Relaxed structures from a DFT study of one Ne atom in amorphous GeS2

They can include metastable forms, forms that only their symmetry keeps from distorting, and reference structures, such as a clean host or a free molecule. Many lattices were held, and may come from another functional. Learned potentials proposed many of the starting structures, and made any amorphous part.

A cell of the film with one added Ne (34 Ge, 1 Ne and 68 S atoms), relaxed in r2SCAN+rVV10:
103
Lattice="13.7177 0.3392 -0.3942 0.3244 13.7285 0.0822 -0.3886 0.0841 14.7193" pbc="T T T"
Ge 4.328 10.227 -0.057
S 10.058 8.065 0.114
S 12.771 10.086 0.093
S 13.065 2.541 0.167
S 2.197 10.761 0.265
Ge 4.959 7.484 0.388
S 2.905 6.57 0.622
S 6.875 6.401 0.721
S 10.294 4.456 0.885
Ge 8.669 13.194 0.943
Ge 8.616 3.048 1.211
S 13.055 6.634 1.253
S 2.533 0.437 1.417
S 9.925 1.045 1.425
S 4.512 3.474 1.427
Ge 11.896 8.553 1.364
S 9.385 11.187 1.36
S 6.469 0.433 1.607
S 5.175 9.231 1.757
S 13.28 13.019 2.139
Ge 0.458 1.057 2.314
Ge 3.403 5.2 2.278
S 11.159 3.91 2.651
S 7.605 3.663 3.089
Ge 11.638 13.797 3.293
S 1.648 4.335 3.357
S 9.273 6.819 3.35
S 11.807 9.26 3.479
Ge 0.388 6.151 3.611
S 4.883 6.166 3.659
Ge 6.388 0.285 3.818
Ge 9.43 4.682 3.903
S 4.576 1.516 4.163
S 1.551 7.981 4.177
S 6.156 11.885 4.176
S 10.524 12.121 4.227
Ge 11.051 7.454 4.533
S 11.877 1.707 4.618
S 12.695 5.976 4.88
Ge 3.555 7.397 4.998
S 8.061 1.083 5.071
S 3.935 9.658 5.275
Ge 9.445 13.025 5.954
S 9.674 4.36 6.096
S 6.849 6.85 6.23
S 0.24 12.078 6.339
Ge 12.38 0.438 6.398
Ge 4.646 1.758 6.364
Ge 6.225 11.852 6.38
S 10.249 8.03 6.531
S 2.492 2.231 6.657
S 6.129 3.417 6.809
S 3.353 6.226 6.892
Ge 8.884 6.299 6.945
S 4.861 10.149 7.048
S 8.328 11.399 7.002
Ge 5.422 5.484 7.311
Ne 0.443 6.929 7.618
S 10.821 13.667 7.557
S 5.868 13.763 7.58
S 13.307 1.753 7.938
Ge 0.968 11.621 8.406
Ge 1.809 1.124 8.467
S 1.572 9.495 8.562
S 2.806 12.771 8.853
S 13.376 5.026 9.038
S 10.37 3.135 9.138
S 9.078 6.296 9.16
S 5.396 5.888 9.509
S 12.035 8.483 9.531
S 13.123 12 9.627
S 2.628 2.399 10.071
Ge 7.4 5.212 10.207
Ge 0.034 9.537 10.193
S 7.14 2.995 10.409
Ge 12.017 3.917 10.412
Ge 13.001 6.699 10.461
S 9.447 13.698 10.488
Ge 9.194 2.178 10.749
S 12.966 2.067 11.206
S 1.285 7.043 11.628
S 11.633 5.594 11.851
Ge 2.277 1.663 12.171
S 7.907 6.179 12.177
S 0.876 8.986 12.183
S 9.628 10.659 12.262
Ge 9.817 12.872 12.523
S 1.647 13.413 12.577
S 4.522 5.18 12.712
S 9.878 2.789 12.773
S 4.317 1.642 13.105
Ge 11.818 1.715 13.113
Ge 11.32 9.011 13.084
S 4.339 8.667 13.193
S 1.511 3.47 13.274
S 11.801 13.23 13.416
S 7.923 13.556 13.498
Ge 6.52 5.212 13.621
Ge 3.605 3.565 13.974
S 6.933 3.061 14.137
S 4.747 12.267 14.107
Ge 8.17 10.03 14.248
Ge 2.609 12.885 14.54

A cell of the film with one added Ne (34 Ge, 1 Ne and 68 S atoms), relaxed in r2SCAN+rVV10:
103
Lattice="13.7177 0.3392 -0.3942 0.3244 13.7285 0.0822 -0.3886 0.0841 14.7193" pbc="T T T"
S 13.066 2.564 0.128
S 10.068 8.083 0.099
S 12.797 10.095 0.111
S 2.184 10.79 0.293
Ge 4.933 7.503 0.366
S 2.886 6.58 0.61
S 6.858 6.429 0.681
S 10.306 4.487 0.867
Ge 8.659 13.209 0.911
Ge 8.618 3.087 1.182
S 13.034 6.641 1.275
S 9.393 11.208 1.328
S 2.525 0.47 1.403
S 9.913 1.072 1.384
S 4.494 3.492 1.4
Ge 11.887 8.57 1.368
S 6.456 0.44 1.578
S 5.171 9.247 1.733
S 13.268 13.05 2.109
Ge 0.445 1.086 2.291
Ge 3.396 5.218 2.268
S 11.165 3.924 2.634
S 7.606 3.691 3.061
Ge 11.616 13.831 3.249
S 9.297 6.833 3.33
S 1.65 4.359 3.368
S 11.794 9.292 3.476
Ge 0.392 6.178 3.62
S 4.884 6.192 3.635
Ge 6.364 0.293 3.788
Ge 9.436 4.697 3.883
S 4.562 1.538 4.138
S 1.566 8.016 4.119
S 6.12 11.898 4.155
S 10.494 12.155 4.176
Ge 11.058 7.481 4.535
S 11.854 1.734 4.584
S 12.738 6.055 4.939
Ge 3.552 7.422 4.972
S 8.023 1.099 5.053
S 3.901 9.678 5.303
Ge 9.424 13.044 5.914
S 9.676 4.368 6.072
S 6.846 6.838 6.183
S 0.189 12.082 6.245
Ge 12.354 0.448 6.35
Ge 4.625 1.754 6.343
Ge 6.215 11.856 6.359
S 10.216 8.055 6.513
S 2.466 2.193 6.636
S 6.1 3.413 6.819
S 3.337 6.242 6.861
Ge 8.877 6.304 6.918
S 4.897 10.128 7.045
S 8.323 11.408 6.959
Ge 5.409 5.495 7.284
S 10.796 13.69 7.514
S 5.834 13.757 7.565
S 13.295 1.731 7.909
Ge 0.895 11.566 8.301
Ge 1.787 1.045 8.425
S 1.377 9.397 8.455
S 2.76 12.673 8.764
S 10.357 3.12 9.096
S 13.319 5.13 9.063
S 9.108 6.287 9.129
S 5.449 5.951 9.472
S 13.054 12.029 9.522
S 11.89 8.497 9.55
Ge 13.607 9.895 9.732
Ne 2.555 5.447 9.82
S 2.646 2.301 10.025
Ge 7.424 5.226 10.182
S 7.132 3.013 10.39
Ge 11.975 3.94 10.379
Ge 12.869 6.752 10.537
S 9.435 13.695 10.458
Ge 9.181 2.174 10.717
S 12.956 2.102 11.167
S 11.517 5.562 11.858
S 1.055 7.161 11.895
Ge 2.267 1.659 12.148
S 7.896 6.205 12.153
S 0.684 9.167 12.171
S 9.672 10.666 12.247
Ge 9.823 12.882 12.497
S 1.609 13.429 12.582
S 9.86 2.777 12.745
S 4.505 5.193 12.675
S 4.301 1.657 13.093
Ge 11.818 1.733 13.078
Ge 11.381 9.039 13.08
S 1.501 3.494 13.208
S 4.277 8.687 13.173
S 11.811 13.247 13.378
S 7.918 13.557 13.464
Ge 6.502 5.234 13.587
Ge 3.585 3.587 13.946
S 6.927 3.086 14.115
S 4.723 12.283 14.079
Ge 8.192 10.04 14.217
Ge 2.592 12.906 14.537
Ge 3.917 10.332 14.65
